DFT results

UAu2Sn (I4/mmm); r²SCAN; ε1 at 633 nm: -13; Im(ε) at 633 nm: 22
YPd3Al9 (R32); r²SCAN; ε1 at 633 nm: 7.8; Im(ε) at 633 nm: 22
La2PdZn5 (Cmcm); r²SCAN; ε1 at 633 nm: -9.7; Im(ε) at 633 nm: 16
NbV2Rh (P4_2/mmc); r²SCAN; ε1 at 633 nm: -11; Im(ε) at 633 nm: 44
MnCoAl5 (P4/mmm); r²SCAN; ε1 at 633 nm: -0.60; Im(ε) at 633 nm: 21
SrPt2CuGa (I-4m2); r²SCAN; ε1 at 633 nm: -0.08; Im(ε) at 633 nm: 16
CuAgAl (C2/m); r²SCAN; ε1 at 633 nm: -6.7; Im(ε) at 633 nm: 22
Sc6SbP2S3 (C2/m); r²SCAN; ε1 at 633 nm: 4.5; Im(ε) at 633 nm: 6.5
Rh4In3Al (P4/mmm); r²SCAN; ε1 at 633 nm: -0.37; Im(ε) at 633 nm: 14
Fe3SnGe (R-3m); r²SCAN; ε1 at 633 nm: -3.6; Im(ε) at 633 nm: 21
LaAuSi2 (Cmcm); r²SCAN; ε1 at 633 nm: -2.3; Im(ε) at 633 nm: 18
Nb3PSe3 (P63/m); r²SCAN; ε1 at 633 nm: 2.6; Im(ε) at 633 nm: 11
LaRu2Al10 (Cmcm); r²SCAN; ε1 at 633 nm: 11; Im(ε) at 633 nm: 37
Hf3ZrN2 (P-3m1); r²SCAN; ε1 at 633 nm: 5.8; Im(ε) at 633 nm: 15
titanium (R-3m); r²SCAN; ε1 at 633 nm: -3.0; Im(ε) at 633 nm: 25
Sr2MgRh4Ge3 (P-4m2); r²SCAN; ε1 at 633 nm: -3.5; Im(ε) at 633 nm: 18